First-principles data

| Crystal | Space group | System | Method | Remark | Electron work function [eV] |
|---|---|---|---|---|---|
| MnCoGe | P63/mmc | (10-10) surface, 3.5 Å film | HSE06 | doubtful | 4.59 |
| GaGeMg4Pt2 | No. 187 | (11-20) slab, thickness t = 4.4 Å | HSE06 | - | 3.81 |
| ZrNiCuAl | P-6m2 | (11-20) surface, 10.3 Å film | optPBE-vdW | - | 4.48 |
| GePtSi2Zr2 | No. 31 | (100) slab, thickness t = 8.1 Å | r2SCAN+SOC | - | 4.15 |
| TiMoN | I41md | (110) surface, 7.4 Å film | WC | - | 3.12 |
| Ir5Rh4 | No. 139 | (001) slab, thickness t = 7.6 Å | vdW-DF | - | 5.18 |
| CmPd3 | - | film with its surfaces parallel to the (111) planes, roughly 7 Å in thickness, lead in place of the outermost curium | r2SCAN | - | 4.40 |
| VPtGa | I4mm | (110) surface, 9.8 Å film | HISS | - | 4.41 |
| MoTa6W | No. 139 | (100) slab, thickness t = 9.1 Å | PBEsol | - | 4.77 |
| Ni7W6 | No. 166 | (10-11) slab, thickness t = 12.1 Å | PBEsol | - | 4.67 |
| SbScSeTe2 | - | substitutional Br on the Se site (Br_Se) in a sheet, substituted fraction x = 1/4 | r2SCAN+rVV10 | doubtful | 4.12 |
| C4SiTa2Ti | No. 156 | (11-20) slab, thickness t = 8.2 Å | HSE06 | - | 3.91 |
| Ag5Pd | No. 65 | (100) slab, thickness t = 8.1 Å | HSE12 | - | 4.28 |
| Ag2Ga2Zn3 | No. 12 | (100) slab, thickness t = 4.3 Å | LDA | - | 4.53 |
| La2N2Pt | No. 139 | (001) slab, thickness t = 12.6 Å | vdW-DF-cx | - | 2.54 |
| BaCu2Sb2 | No. 129 | (100) slab, thickness t = 6.9 Å | PBEsol | - | 3.89 |
| CaCuIn2 | No. 63 | (010) slab, thickness t = 16.0 Å | r2SCAN | - | 2.95 |
| GaIn8Pt3 | No. 221 | (111) slab, thickness t = 7.4 Å | r2SCAN | - | 4.22 |
| CGeSi8 | No. 160 | (11-20) slab, thickness t = 5.6 Å | optB88-vdW | - | 4.98 |
| Hf2N4VZr | No. 160 | (11-20) slab, thickness t = 4.7 Å | HSE06 | - | 3.15 |
| AsC2Hf4In | No. 187 | (11-20) slab, thickness t = 5.0 Å | LDA | - | 4.10 |
| S2Se2SnV | No. 6 | 2D sheet, 1-layer slab | r2SCAN | doubtful | 5.96 |
| CoPd2 | No. 71 | (001) slab, thickness t = 12.1 Å | BEEF-vdW | - | 4.81 |
| PSe2Ti2 | No. 166 | 2D sheet, 1-layer slab | r2SCAN+D3(BJ) | - | 5.43 |
| LuPb2 | No. 139 | (100) slab, thickness t = 7.7 Å | r2SCAN | - | 3.65 |
| CaGaSiZn2 | No. 119 | (100) slab, thickness t = 8.0 Å | mBEEF | - | 4.09 |
| La6CSb2 | Fm-3m | (111) surface, 17.3 Å film | r2SCAN-L | - | 2.83 |
| HfMoNb2 | No. 123 | (110) slab, thickness t = 6.8 Å | r2SCAN | - | 4.53 |
| AgCuLaY | No. 216 | (110) slab, thickness t = 5.1 Å | r2SCAN+SOC | - | 2.91 |
| CuTeY2 | No. 63 | (001) slab, thickness t = 8.7 Å | r2SCAN | - | 3.17 |
| Cu3Pt4Sn | No. 139 | (100) slab, thickness t = 6.0 Å | PBEsol | - | 5.02 |
| BNbV | No. 139 | (001) slab, thickness t = 6.5 Å | HSE06 | - | 3.55 |